DFT results

polar orthorhombic (space group No. 29) HfO₂ with Ce on 6.25% of cation sites, the dopants arranged to fill adjacent cation planes normal to c in turn, stress-free Hf₃₀Ce₂O₆₄ cell, monodomain, 1 = long axis, 3 = polarization direction with fluorite as the nonpolar reference
functional: hybrid DFT (HSE06)
remark: not checked against measurements
e33: -1.38 C/m²
e31: -1.88 C/m²
e32: -1.47 C/m²
e15: -0.29 C/m²
e24: 0.54 C/m²

O-deficient orthorhombic Pca2_1 Hf₀.₅Zr₀.₅O₂ with uncompensated vacancies on 3.12% of the O sites, single-domain (111) epitaxial film at 0% in-plane biaxial strain, single Hf₁₆Zr₁₆O₆₂ SQS, 1 ∥ long axis, 3 ∥ polarization defined relative to the fluorite phase
functional: DFT-LDA
remark: not checked against measurements
e33: -1.98 C/m²
e31: -1.11 C/m²
e32: -1.47 C/m²
e15: -0.15 C/m²
e24: 0.73 C/m²

w-ZnO, (0001) thin film under -1% epitaxial strain, equal biaxial, single domain
functional: r²SCAN+rVV10
remark: not checked against measurements
e33: 1.21 C/m²
e31: -0.75 C/m²
e15: -0.57 C/m²
effective piezoelectric stress coefficient e31,f of a clamped film: -1.36 C/m²

wurtzite-structure AlN containing 12.5 at.% strontium and 12.5 at.% zirconium relative to total cations, 0 GPa, Al₃₆Sr₆Zr₆N₄₈ quasirandom supercell, single configuration, one polar domain
functional: DFT-LDA
remark: not checked against measurements
e33: 1.58 C/m²
e31: -0.67 C/m²
e15: -0.39 C/m²
effective piezoelectric stress coefficient e31,f of a clamped film: -1.39 C/m²

silicon-doped wurtzite AlN (6.25% of the cation sites) with 2.08% compensating cation vacancies, (0001)-oriented film at -2% biaxial strain, single Al₄₄Si₃N₄₈ special quasirandom structure, monodomain
functional: DFT-LDA
remark: not checked against measurements
e33: 1.31 C/m²
e31: -0.76 C/m²
e15: -0.52 C/m²
effective piezoelectric stress coefficient e31,f of a clamped film: -1.11 C/m²

polar orthorhombic (Pca21) ZrO2 with Mg on 3.12% of the cation sites and compensating vacancies on 1.56% of the O sites, (001) film at -3% biaxial strain, one quasi-random Zr31MgO63 cell, single domain, axis 1 the long one and 3 along the polarization as counted from fluorite
functional: DFT-LDA
remark: not checked against measurements; functionals disagree widely
e33: -0.52 C/m²

polar orthorhombic (Pca21) ZrO2 with Sn on 18.8% of the cation sites, stress-free, one quasi-random Zr26Sn6O64 cell, single domain, axis 1 the long one and 3 along the polarization as counted from fluorite
functional: DFT (r2SCAN)
remark: not checked against measurements
e33: -2.44 C/m²
e31: -3.95 C/m²
e32: -2.42 C/m²
e15: -0.60 C/m²
e24: 0.46 C/m²

polar Pca2₁ phase of ZrO₂ with 6.25 cat.% La and H on 3.12% of anion sites, σ = 0, Zr₃₀La₂O₆₂H₂ SQS (one configuration), monodomain, direction 1 = longest axis, direction 3 = +P defined from the fluorite structure
functional: r²SCAN+rVV10
remark: not checked against measurements
e33: -1.67 C/m²
e31: -1.68 C/m²
e32: -1.81 C/m²
e15: -0.26 C/m²
e24: 0.64 C/m²

wurtzite-structure AlN containing 8.33 at.% beryllium and 8.33 at.% hafnium relative to total cations, 0 GPa, Al₄₀Be₄Hf₄N₄₈ quasirandom supercell, single configuration, one polar domain
functional: hybrid DFT (HSE06)
remark: not checked against measurements
e33: 1.65 C/m²
e31: -0.73 C/m²
e15: -0.27 C/m²
effective piezoelectric stress coefficient e31,f of a clamped film: -1.38 C/m²

polar Pca2₁ phase of ZrO₂ with 6.25 cat.% La and compensating vacancies on 1.56% of O sites, single-domain (001) epitaxial film at +1% in-plane biaxial strain, single Zr₃₀La₂O₆₃ SQS, 1 ∥ long axis, 3 ∥ polarization defined relative to the fluorite phase
functional: DFT (r2SCAN)
remark: not checked against measurements
e33: -1.80 C/m²
e31: -2.61 C/m²
e32: -2.06 C/m²
e15: -0.57 C/m²
e24: 0.57 C/m²

wurtzite GaN with In on 33.3% of the cation sites, (0001) film at +2% biaxial strain, one quasi-random Ga32In16N48 cell, single domain
functional: DFT (PBEsol)
remark: not checked against measurements
e33: 1.19 C/m²
e31: -0.31 C/m²
e15: -0.24 C/m²
effective piezoelectric stress coefficient e31,f of a clamped film: -0.68 C/m²

gallium-doped wurtzite Al₀.₇₅Sc₀.₂₅N (16.7% of cation sites), 0 GPa, Al₂₈Sc₁₂Ga₈N₄₈ quasirandom supercell, single configuration, one polar domain
functional: DFT-LDA
remark: not checked against measurements
e33: 2.20 C/m²
e31: -0.72 C/m²
e15: -0.31 C/m²
effective piezoelectric stress coefficient e31,f of a clamped film: -1.91 C/m²

polar orthorhombic (Pca21) Hf0.25Zr0.75O2 with Ge on 6.25% of the cation sites, stress-free, one quasi-random Zr23Hf7Ge2O64 cell, single domain, axis 1 the long one and 3 along the polarization as counted from fluorite
functional: hybrid DFT (HSE06)
remark: not checked against measurements
e33: -1.80 C/m²
e31: -2.84 C/m²
e32: -1.85 C/m²
e15: -0.57 C/m²
e24: 0.86 C/m²

polar orthorhombic (Pca21) HfO2 with Sn on 3.12% of the cation sites and uncompensated vacancies on 3.12% of the O sites, stress-free, one quasi-random Hf31SnO62 cell, single domain, axis 1 the long one and 3 along the polarization as counted from fluorite
functional: hybrid DFT (HSE06)
remark: not checked against measurements
e33: -1.21 C/m²
e31: -1.94 C/m²
e32: -1.57 C/m²
e15: -0.33 C/m²
e24: 0.49 C/m²

wurtzite AlN doped with O (6.25% of anion sites), charge-compensated by cation vacancies (2.08% of cation sites), (0001) film at 0% biaxial strain, Al47N45O3 cell, single domain
functional: r²SCAN+rVV10
remark: not checked against measurements
e33: 1.47 C/m²
e31: -0.64 C/m²
e15: -0.32 C/m²
effective piezoelectric stress coefficient e31,f of a clamped film: -1.07 C/m²

gallium-doped wurtzite Al₀.₆₇Sc₀.₃₃N (16.7% of cation sites), (0001)-oriented film at 0% biaxial strain, single Al₂₄Sc₁₆Ga₈N₄₈ special quasirandom structure, monodomain
functional: DFT-LDA
remark: not checked against measurements
e33: 2.60 C/m²
e31: -0.77 C/m²
e15: -0.27 C/m²
effective piezoelectric stress coefficient e31,f of a clamped film: -2.56 C/m²

polar orthorhombic (Pca21) HfO2 with Mg on 3.12% of the cation sites and compensating vacancies on 1.56% of the O sites, (001) film at -2% biaxial strain, one quasi-random Hf31MgO63 cell, single domain, axis 1 the long one and 3 along the polarization as counted from fluorite
functional: r²SCAN+rVV10
remark: not checked against measurements
e33: -0.64 C/m²
e31: -0.70 C/m²
e32: -1.43 C/m²
e15: -0.02 C/m²
e24: 0.76 C/m²

wurtzite AlN with Zr on 6.25% of the cation sites and compensating vacancies on 2.08% of the cation sites, stress-free, one quasi-random Al44Zr3N48 cell, single domain
functional: DFT (PBEsol)
remark: not checked against measurements
e33: 2.20 C/m²
e31: -0.65 C/m²
e15: -0.31 C/m²
effective piezoelectric stress coefficient e31,f of a clamped film: -1.49 C/m²

polar orthorhombic (Pca21) HfO2 with Y on 6.25% of the cation sites and compensating vacancies on 1.56% of the O sites, (111) film at +1% biaxial strain, one quasi-random Hf30Y2O63 cell, single domain, axis 1 the long one and 3 along the polarization as counted from fluorite
functional: DFT-LDA
remark: not checked against measurements
e33: -1.23 C/m²
e31: -1.21 C/m²
e32: -1.30 C/m²
e15: -0.14 C/m²
e24: 0.70 C/m²

wurtzite Al₀.₆₇Sc₀.₃₃N in which Zn replaces 12.5% of the cations and 4.17% of the N sites are left vacant for charge compensation, 0 GPa, Al₂₆Sc₁₆Zn₆N₄₆ quasirandom supercell, single configuration, one polar domain
functional: hybrid DFT (HSE06)
remark: not checked against measurements
e33: 2.49 C/m²
e31: -0.57 C/m²
e15: -0.24 C/m²
effective piezoelectric stress coefficient e31,f of a clamped film: -2.21 C/m²

P-doped wurtzite AlN (4.17% anion substitution), fully relaxed Al₄₈P₂N₄₆ supercell, single-domain
functional: hybrid DFT (HSE06)
remark: not checked against measurements
e33: 1.53 C/m²
e31: -0.54 C/m²
e15: -0.30 C/m²
effective piezoelectric stress coefficient e31,f of a clamped film: -0.97 C/m²

wurtzite-structure GaN containing 16.7 at.% magnesium and 16.7 at.% zirconium relative to total cations, (0001)-oriented film at +2% biaxial strain, single Ga₃₂Mg₈Zr₈N₄₈ special quasirandom structure, monodomain
functional: DFT (PBEsol)
remark: not checked against measurements
e33: 2.46 C/m²
e31: -0.36 C/m²
e15: -0.17 C/m²
effective piezoelectric stress coefficient e31,f of a clamped film: -1.66 C/m²

polar orthorhombic (Pca21) ZrO2 with Ca on 6.25% of the cation sites and W on 6.25% of the cation sites, stress-free, one quasi-random Zr28Ca2W2O64 cell, single domain, axis 1 the long one and 3 along the polarization as counted from fluorite
functional: DFT (r2SCAN)
remark: not checked against measurements
e33: -1.77 C/m²
e31: -2.64 C/m²
e32: -2.09 C/m²
e15: -0.37 C/m²
e24: 0.74 C/m²

wurtzite Al0.75Sc0.25N with Ga on 8.33% of the cation sites, (0001) film at -1% biaxial strain, one quasi-random Al32Sc12Ga4N48 cell, single domain
functional: DFT-LDA
remark: not checked against measurements
e33: 2.00 C/m²
e31: -0.77 C/m²
e15: -0.37 C/m²
effective piezoelectric stress coefficient e31,f of a clamped film: -1.80 C/m²